Calculated properties

Crystal; Symmetry; System; Theory; Remark; Result
La₂Rh₃Au; R3̄m, #166; neutral missing Rh atom (v_Rh), supercell size: 24 atoms, reference: pure elements; r2SCAN+SOC; -; defect formation energy 1.87 eV
YPd₈Ga₄; C2/m, #12; Sn incorporated on the Ga sublattice (Sn_Ga), on 1 of 8 sublattice sites; DFT-PBEsol; doubtful: it relaxed to a cell whose proportions differ from the given one's by over 8%; substitution energy 0.69 eV
BaCuSe₂; P4/nmm, #129; -; MACE-MPA-0 (machine-learned potential); -; volume per atom 26.3 Å³ per atom
Fe₂Co₃; -; (0001)-oriented slab, ~8 Å slab cut parallel to {111} of the cubic parent structure, with Mn occupying the outermost Co sites; DFT-PBEsol; -; computed electronic band gap 0.00 eV
Mg₁₄NiSn; Amm2, #38; neutral missing Mg atom (v_Mg) (site 4 of 7), 32-atom host supercell; hybrid DFT (HSE06); -; average DOS within approximately ±0.4 eV of the Fermi level 0.332 states/eV per atom
La3N2S; P-3m1; (11-20) surface, 5.7 Å film; hybrid DFT (HSE06); -; average DOS within approximately ±0.2 eV of the Fermi level 0.447 states/eV per atom
PdNi₄; -; (110)-oriented slab, ~8 Å thick ({210} of the parent cubic lattice); DFT (LDA); -; magnetic moment per atom 0.60 μB per atom
Ca₂Mg₃Y; P4/mmm, #123; -; DFT-PBEsol; -; average DOS within approximately ±0.2 eV of the Fermi level 1.036 states/eV per atom